Computed values

We ran HSE06 on Ta$_\text{i}$ in ordered In$_{0.25}$Al$_{0.75}$P in P$\bar{4}$3m (ordered alloy, chemical potentials referenced to the elemental phases) (remark: a lower state may be missing; a hybrid suits this metal reservoir poorly; not checked against measurements) and found that its formation energy (charge -1, Fermi level at VBM) is 6.52 eV.